## zirconium carbide ZrC [Fm-3m], Mn hopping between interstitial positions
optB86b-vdW on r2SCAN geometries results
remark: not checked against measurements
3D migration barrier: 0.88 eV
formation energy of the highest transition state for Mn migration, referenced to bulk Mn: 6.65 eV

## Ta [Im-3m], Hf diffusion via vacancies, on Ta's site, paired with a vacancy of Ta
optB86b-vdW on r2SCAN geometries results
remark: not checked against measurements
3D migration barrier: 0.81 eV
highest saddle-point energy for solute jumps, relative to the most stable solute–vacancy pair: 0.51 eV
binding energy of the solute–vacancy pair (positive values mean binding): 0.40 eV

## zirconium silicide ZrSi2 [Cmcm], Ti hopping between interstitial positions, axes c < a < b
optB86b-vdW on r2SCAN geometries results
remark: not checked against measurements
Em along [100]: 1.90 eV
migration barrier within the (010) plane: 2.01 eV
upper bound on the barrier to 3D long-range migration, Em: 4.25 eV
formation energy of the highest transition state for Ti migration, referenced to bulk Ti: 3.54 eV

## diffusion of the pair of substitutional S and a vacancy on Ni sites along the (110) twin boundary in MnP-type NiSi
r²SCAN results
remark: not checked against measurements
activation energy for migration along [001]: 2.36 eV
activation energy for migration along [1-10]: 2.36 eV
migration barrier along the easiest direction, referenced to bulk: 0.21 eV
migration barrier in the easiest direction minus the bulk's, plus the segregation energy: -0.65 eV

## diffusion of the pair of substitutional Zn and a vacancy on Al sites in bulk L12 Al3Sc
GGA-PBEsol results
remark: not checked against measurements
migration activation energy: 1.03 eV

## W [Pm-3n], Cr hopping between interstitial positions
RPBE on r2SCAN geometries results
remark: not checked against measurements; activation energies built on it missed their lab check
3D migration barrier: 0.78 eV

## titanium silicide TiSi2 [Fddd], Re hopping between interstitial positions, axes a < b < c
RPBE on r2SCAN geometries results
remark: not checked against measurements
Em along [1-10]: 0.83 eV
3D migration barrier: 0.89 eV
formation energy of the highest transition state for Re migration, referenced to bulk Re: 3.70 eV
true interstitial energy above the ground-state configuration on a host lattice site: 0.20 eV
Em for the direct interstitial mechanism, solute never residing on a host site: 0.63 eV

## hafnium carbide HfC [Fm-3m], Ga diffusion via vacancies, on Hf's site, paired with a vacancy of Hf
RPBE on r2SCAN geometries results
remark: not checked against measurements; a lower resting form isn't counted; a lower path may be missing; activation energies built on it missed their lab check
3D migration barrier: 4.29 eV
highest saddle-point energy for solute jumps, relative to the most stable solute–vacancy pair: 2.10 eV

## Au-Al compound AuAl2 [Fm-3m], Co diffusion via vacancies, on Al's site, paired with a vacancy of Al
r²SCAN results
remark: not checked against measurements; activation energies built on it missed their lab check
3D migration barrier: 1.11 eV
highest saddle-point energy for solute jumps, relative to the most stable solute–vacancy pair: 1.07 eV

## tantalum nitride TaN [P-6m2], Ga hopping between interstitial positions
PBEsol on r2SCAN geometries results
remark: not checked against measurements
migration barrier within the (001) plane: 2.46 eV
upper bound on the barrier to 3D long-range migration, Em: 4.20 eV
formation energy of the highest transition state for Ga migration, referenced to bulk Ga: 12.87 eV
true interstitial energy above the ground-state configuration on a host lattice site: 0.82 eV
Em for the direct interstitial mechanism, solute never residing on a host site: 1.99 eV

## hafnium nitride HfN [Fm-3m], Ga diffusion via vacancies, on Hf's site, paired with a vacancy of Hf
PBEsol on r2SCAN geometries results
remark: not checked against measurements; activation energies built on it missed their lab check
3D migration barrier: 3.74 eV
highest saddle-point energy for solute jumps, relative to the most stable solute–vacancy pair: 1.07 eV

## the Si vacancy on Si-terminated C11b MoSi2(101), ideal cut, lowest-energy termination
GGA-PBEsol results
remark: the same calculation in r2SCAN missed its lab check on pure metals' adatoms; this ideal face wouldn't be stable in equilibrium
Em (∥ [010]): 1.13 eV
migration energy barrier transverse to [010]: 1.53 eV